gas-phase dissociative ionization e⁻ + AlH2(OMe) → AlH(OMe)⁺ + H + 2 e⁻ by CCSD(T)//ωB97X-D3(BJ) (remark: not checked against measurements) -> 0 K thermochemical limit for the reaction 10.40 eV
bare Mo(110), reaction Mo(CO)6 → Mo(CO)5* + CO* at a full inhibitor layer of hexanethiol (bound by HexSH → C6H13* + S* + ½ H2; 2.6 per nm²), 1.54 nm² cell, gas at 10 Pa by transition-state theory on r2SCAN+rVV10 (remark: not checked against measurements; from a constrained structure, not a true saddle; other bonds change too; the inhibitors move aside, over an unknown barrier; the product can fall back, so it assumes a further step that takes 1 s; the top may be a constrained point on the way into the layer; with estimated vibrations) -> common logarithm of the net per-site reaction rate in s⁻¹ at 150 °C, competition from other reactions ignored -1.7, common logarithm of the net per-site reaction rate in s⁻¹ at 250 °C, competition from other reactions ignored -1.8, common logarithm of the net per-site reaction rate in s⁻¹ at 350 °C, competition from other reactions ignored -2.6
NiSi (Pnma), Mo diffusing by the vacancy mechanism, Ni-site species + V_Ni pair, cell setting with b < a < c by PBEsol on r2SCAN geometries (remark: not checked against measurements) -> solute–vacancy binding energy (positive = attractive) 0.16 eV
the aqueous cleavage of the In-P bond of In(OH)2(H2O)-PH2 (a cluster model of InP) by OH⁻, 3 further explicit waters, etchant at 1 mol/L, hydrolysis by ωB97M-V/SMD//B3LYP-D4 (remark: this method missed its lab check; the metal has fewer neighbors than in many solids, so may react far more easily than its film; the metal may hold too few waters; ωB97M-V's barriers on metals are below measured ones) -> largest free energy barrier at 25 °C measured from the reactants or any preceding minimum 115.8 kJ/mol, log10 of the Eyring rate constant per bond (s⁻¹) at 25 °C and 1 M etchant -7.5
a-InGaZnO (In:Ga:Zn = 5:1:3), Zn atom (neighbours O at 1.91, 1.98, 1.99 and 2.32 Å; nearest metal Ga at 2.91 Å; 4.74 Å from the defect) at an O vacancy holding one H (charge 0; as H on metal; the missing O was bonded to 2 In, 1 Ga and 1 Zn; nearest metals In at 2.0 Å, In at 2.0 Å, In at 2.6 Å, In at 3.3 Å and Ga at 3.5 Å) by LAK on r2SCAN geometries (remark: a learned potential made the glass; the structure isn't a minimum in HSE06; it may ionize in a larger cell; this form is never the stable one in HSE06) -> l = 0 component of the spin population in the atom's PAW augmentation sphere 0.009 electrons, α minus β p-electron population in the atom's PAW sphere 0.004 electrons, d-projected spin population within the atomic PAW sphere -0.001 electrons
a-TiO₂ with a surface OH coverage of 4.1 per nm², reaction O-H* + Ru(EtCp)2 → O-Ru(EtCp)* + EtCpH (Ru(EtCp)2 = bis(ethylcyclopentadienyl)ruthenium) at a full inhibitor layer of ethanol (bound by EtOH + OH* → C2H5O* + H2O; 4.1 per nm²), less one molecule per cell,, surface cell area 1.46 nm², p = 10 Pa by transition-state theory on r2SCAN+rVV10 (remark: not checked against measurements; an unconfirmed saddle; one patch of a glass that a learned potential made; with estimated vibrations) -> Arrhenius activation energy referenced to the adsorbed state at 250 °C 2.25 eV, log10 of the first-order pre-exponential factor for reaction of the adsorbed species in s⁻¹ at 250 °C 12.7, log10 of the rate constant from the adsorbed state in s⁻¹ at 250 °C -9.0, log10(k_−1/s⁻¹) for the reverse step at 250 °C 4.9, lg of the reactive collision probability at the surface at 250 °C -21.0
the gas-phase dissociation RuBr2(CO)2 → RuBr2(CO) + CO by ωB97M-V//ωB97X-D3(BJ) (remark: not checked against measurements) -> bond cleavage energy at 0 K 1.47 eV
t-ZrO₂ (101) slab in vacuum (P42/nmc, 2 cation layers), Miller indices referred to a 3.6 × 3.6 × 5.2 Å cell, 4 H₂O adsorbed per 45 Å² surface cell on each side by r2SCAN+rVV10 (remark: not checked against measurements) -> mean bond distance from surface OH to its 3 neighbouring cations 2.38 angstrom, mean Bader charge of surface μ_3-OH -0.72 e, mean d(M–H₂O) for surface H₂O bonded to 1 cation 2.47 angstrom, mean QTAIM charge of surface H₂O with 1 nearest-neighbour cation -0.02 e